Task: estimate the hybrid DFT (HSE06) result for BiNpPuO2 (Cmcm).
Answer: calculated band gap 0.00 eV

Q: What does DFT (r2SCAN) give for Ni3As2 (Ibam)?
A: The unscreened plasma energy of free electrons is 4.11 eV, the least unscreened plasma energy over polarisations is 3.83 eV, the lowest plasmon is 20.26 eV, the plasmonic quality −ε1/ε2 at 633 nm is 0.18, the sunlight absorbed by an opaque piece is 38 % and the daylight through a 10 nm film is 19 %.

Task: estimate the DFT (r2SCAN) result for PdNiTe (Pnma).
Answer: colour CIELAB (L*) 77, colour CIELAB (a*) 2, colour CIELAB (b*) 8 and colour CIELAB (C*) 8

Q: What does DFT (r2SCAN) give for PtGeAs (P2_1/c)?
A: The energy above hull is 0.0 meV/atom, the cohesive energy is 4.62 eV/atom, the density is 10.4 g/cm³ and the formation energy with spin-orbit coupling is -0.464 eV/atom.

Task: estimate the DFT (r2SCAN) result for Ta6MoPd (I4/mmm).
Answer: electrons per atom (filled shells, Ta 5d) 4.0, band centre from the Fermi level (filled shells, Ta 5d) -2.16 eV, electrons per atom (filled shells, Mo 4d) 5.5, band centre from the Fermi level (filled shells, Mo 4d) -2.07 eV, electrons per atom (filled shells, Pd 4d) 9.0 and band centre from the Fermi level (filled shells, Pd 4d) -4.30 eV

Task: estimate the DFT (r2SCAN) result for La3Cu4Zn4 (Immm).
Answer: volume 20.2 Å³/atom

Task: estimate the r²SCAN+rVV10 result for CdCs2Te2 (Ibam).
Answer: volume 44.9 Å³/atom

Task: estimate the DFT (r2SCAN) result for SnPdEr (P-62m).
Answer: width of hyperbolic range 0.00 eV and mean interband ε2 from 800 to 2500 nm 23

Task: estimate the r²SCAN+U+rVV10 result for BaCo2Cl6 (C2/c).
Answer: mean Bader basin volume (Ba) 26.4 Å³, mean Bader basin volume (Co) 13.2 Å³ and mean Bader basin volume (Cl) 32.2 Å³

Q: What does DFT (r2SCAN) give for ZnNi3 (C2/m)?
A: The net moment is 0.34 μB/atom.

Task: estimate the hybrid DFT (HSE06) result for WLaRaKO6 (F-43m).
Answer: calculated least direct gap 3.95 eV, calculated band gap with spin-orbit coupling 3.91 eV and calculated least direct gap with spin-orbit coupling 3.94 eV

Task: estimate the r²SCAN+rVV10 result for GeSi2Se6 (C2/c).
Answer: field gradient Vzz (Ge) -2.04 ×10²¹ V/m², field gradient's asymmetry (Ge) 0.14, quadrupole coupling size (Ge) 9.68 MHz, highest NQR line (Ge) 1.61 MHz, field gradient Vzz (Si) -1.19 ×10²¹ V/m² and field gradient's asymmetry (Si) 0.85